Computed values

Ba8Sr7Bi8In8VO48 (P1) / PBEsol / volumetric mass density 7.16 g/cm^3 / signed distance to the hull of all other phases (positive above) 64 meV atom⁻¹ / total DOS at the Fermi energy 0.09 per eV per atom
BaGa2As2 (P2/m) / r²SCAN+rVV10 / volumetric mass density 5.53 g/cm^3 / signed distance to the hull of all other phases (positive above) 24 meV atom⁻¹ / energy of cohesion 3.67 eV/atom; vs measured: BaGa2As2 (phase not stated): density 5.53 g/cm³ (200 K, calculated from X-ray cell)